- pristine Cu(111), surface Cu atom (bonded to 9 Cu, and to Ru of the adsorbate; 0.2 Å below the adsorbate-free surface's top heavy atom) beside the adsorbed product of the step RuCp2 → Ru(C5H5)* + C5H5*, coverage 1.14 per nm²: RPBE ΔSCF on r2SCAN+rVV10 geometries (remark: its lab check passed, but had no case like this; the product may have lower forms) Cu 2p3/2 BE (vs. E_F, one-point calibration to experiment) 932.88 eV, Cu 2p3/2 relative binding energy (substrate line set to zero) 0.07 eV